compound	symmetry	theory	result
orthorhombic MgGeN2	Pna21	r2SCAN's harmonic phonons	ΔEg(ZPR) at fixed lattice constants with r²SCAN phonons -280 meV; fixed-cell band-gap renormalisation at 300 K using r2SCAN phonons -348 meV
AuRhSn2	P-3m1	r2SCAN meta-GGA	net spin moment 0.00 Bohr magnetons per atom